Simulation summary

PBEsol gives FeGeSi in Cmmm (-3% biaxial strain in the (001) plane, other dimensions held) (remark: doubtful) a strain energy E$_{s}$ of 34.97 meV atom⁻¹.